Formula; Space group; Case; Method; Remark; Result
gallium(II) selenide (GaSe); -; isolated sheet, uniaxial strain εxx = +1.5%, x ∥ shortest lattice vector; DFT-PBEsol; -; ionisation energy 5.85 eV
InAlSb2; R3m; -3% uniaxial strain along [0001]; DFT-PBE; -; mean lateral strain ε_lat 0.693 %
LaLu5Al2O12; Cm; -; DFT-PBE; doubtful; hole effective mass (harmonic mean over directions) 2.054 m0
ordered Mo0.5W0.5S2; P-6m2; (0001) plane strained biaxially by -1%; PET-OMat-S+D3(BJ) (machine-learned potential); -; "ΔE vs. the undeformed cell 3.144 meV per atom; average in-plane stress (tensile positive) -2.871 GPa"
ordered Mg0.4Zn0.6Se0.4Te0.6; R3m; -; PET-OMAD-S (machine-learned potential); -; frequency of the lowest Γ-point optical mode (negative values denote imaginary frequencies) 29.00 cm^-1
AgFeF4; Cmmm; -; PBE+U; -; "hole effective mass (harmonic mean over directions) 3.522 m0; max. atomic spin moment ms 4.278 Bohr magnetons"
Zr2Br3Cl5; P1; -1% biaxial strain in the (001) plane; PBE+D3(BJ); -; "ΔE vs. the undeformed cell 0.639 meV per atom; average in-plane stress (tensile positive) -0.272 GPa"
BAl3Sb4; Pmm2; at 4.5 gigapascals; DFT-PBEsol; -; atomic volume 22.0 Å³ per atom
HgCuAgI4; P222; (001) plane strained biaxially by +1%; PET-MAD-S 1.6 (machine-learned potential); -; "ΔE vs. the undeformed cell 0.485 meV per atom; average in-plane stress (tensile positive) 0.218 GPa"
NbW3SSe7; P3m1; -; PBE+D3(BJ); -; atomic volume 19.8 Å³ per atom
GeSb2Se2Te2; -; isolated sheet, uniaxial strain εxx = -1.5%, x ∥ shortest lattice vector; DFT (LDA); doubtful; conduction band minimum below the vacuum level 5.73 eV
ScInGaN3; P3m1; +2.25% uniaxial strain along [1-100], other dimensions held; DFT-PBE; doubtful; "direction-averaged optical dielectric constant 7.779; directionally averaged long-wavelength refractive index 2.789"
ordered Zr0.25Ti0.75O2; C222; -; DFT-PBEsol; -; atomic volume 12.1 Å³ per atom
ScAlGa6O12; P1; -0.75% biaxial strain in the (001) plane; PET-MAD-S 1.6 (machine-learned potential); -; atomic volume 10.6 Å³ per atom
Dy4MnAl12; Im-3m; -; DFT-PBE; -; lattice parameter a 8.626 Å
Ni6ErSi6; P6/mmm; -; DFT-PBE; -; atomic volume 12.7 Å³ per atom
NdGa; Cmcm; +1% biaxial strain in the (010) plane; PET-OMat-S (machine-learned potential); -; "ΔE vs. the undeformed cell 1.092 meV per atom; average in-plane stress (tensile positive) 0.687 GPa"
Ni9Fe2Mn; Cmmm; (001) plane strained biaxially by -1.5%; DFT-PBEsol; -; net spin moment 1.18 μ_B/atom
ordered MgGe0.5Si0.5O3; R3; -; DFT (r2SCAN); -; frequency of the lowest Γ-point optical mode (negative values denote imaginary frequencies) 248.4 cm^-1
IrMgSr2O6; Fm-3m; -; DFT-PBE; -; "lattice parameter a 7.955 Å; crystallographic density Dx 6.434 g/cm3; avg. NN distance rNN 2.126 Å"
NbNaO2S; P4/mmm; -; DFT (r2SCAN); doubtful; hole effective mass (harmonic mean over directions) 0.484 m0
molybdenum disulphide (MoS2); -; isolated sheet, biaxially strained in plane by +2.4%; WC; -; ionisation energy 5.84 eV
Mo2W; Fmmm; uniaxial strain ε = +1.5% along [001]; PET-OMat-S (machine-learned potential); -; "ΔE vs. the undeformed cell 3.333 meV per atom; stress along the uniaxial loading direction (positive for tension) 4.450 GPa"
CrWN2; P-3m1; -; SevenNet-0 (machine-learned potential); -; atomic volume 9.4 Å³ per atom